Calculations on the 60 Ga atoms in amorphous Ga-Zn oxide (Ga:Zn = 5:1) (defect-free, quenched sample 3) with LAK on r2SCAN geometries (remark: such values missed their lab check; a learned potential made the glass) yield an all-site mean magnitude of C_Q (eQV_zz/h) for ⁷¹Ga of 17.8 MHz, a mean absolute ⁷¹Ga C_Q of the 38 GaO4 sites of 18.5 MHz and a mean absolute ⁷¹Ga C_Q of the 20 GaO5 sites of 17.1 MHz.
Calculations on the 24 Ga atoms in a-In–Ga–Zn–O with cation ratio In:Ga:Zn = 3:2:1 (defect-free, quenched sample 8) with LAK on r2SCAN geometries (remark: such values missed their lab check; a learned potential made the glass) yield an all-site mean magnitude of C_Q (eQV_zz/h) for ⁷¹Ga of 14.6 MHz, a mean absolute ⁷¹Ga C_Q of the 15 GaO4 sites of 15.9 MHz and a mean absolute ⁷¹Ga C_Q of the 9 GaO5 sites of 12.5 MHz.